DFT results

alpha-Al2O3 [R-3c], Cl on O's site next to La on Al's site, charge 0, spin 1/2, about C1 symmetry, nucleus: La with 8 O at 2.16 to 2.81 Å and 1 Cl at 2.61 Å, part of the defect and with the most spin / PBEsol on HSE06 geometries (remark: this charge is never the stable one; the isotropic part lacks core polarization) / ¹³⁹La Fermi contact hyperfine coupling 190 MHz / ¹³⁹La dipolar hyperfine term A<sub>dip</sub> (A∥ = A<sub>iso</sub> + 2A_dip) 14.0 MHz
hexagonal La<sub>2</sub>O<sub>3</sub>, Mn on the La site, charge +1, spin 3/2, about Cs symmetry, nucleus: La with 7 O at 2.37 to 2.70 Å, 3.91 Å from the atom with the most spin, mean of 2 alike / DFT-HSE06 (remark: hardly checked against measurements for such a metal; this charge is never the stable one; the isotropic part lacks core polarization) / ¹³⁹La Fermi contact hyperfine coupling 0.25 MHz / ¹³⁹La dipolar hyperfine term A<sub>dip</sub> (A∥ = A<sub>iso</sub> + 2A_dip) -0.20 MHz
HfZrO<sub>4</sub> [Pc], F–La defect pair (F<sub>O</sub>–La<sub>Hf</sub>), polar orthorhombic phase, Hf and Zr in alternate (001) planes, charge -1, spin 1/2, on the O site with 1 Hf and 2 Zr at a mean 2.11 Å, about C1 symmetry, nucleus: La with 7 O at 2.21 to 2.82 Å and 1 F at 2.44 Å, part of the defect, 3.83 Å from the atom with the most spin / DFT-HSE06 (remark: hardly checked against measurements for such a metal; the isotropic part lacks core polarization) / ¹³⁹La Fermi contact hyperfine coupling -0.22 MHz / ¹³⁹La dipolar hyperfine term A<sub>dip</sub> (A∥ = A<sub>iso</sub> + 2A_dip) 0.42 MHz
ZrSiO<sub>4</sub> [I4<sub>1</sub>/amd], La–vacancy defect pair (La<sub>Zr</sub>–V<sub>O</sub>), charge 0, spin 1/2, about Cs symmetry, nucleus: La with 7 O at 2.31 to 2.45 Å, part of the defect, 3.62 Å from the atom with the most spin / DFT-HSE06 (remark: this charge is never the stable one; the isotropic part lacks core polarization) / ¹³⁹La Fermi contact hyperfine coupling 104 MHz / ¹³⁹La dipolar hyperfine term A<sub>dip</sub> (A∥ = A<sub>iso</sub> + 2A_dip) 25.8 MHz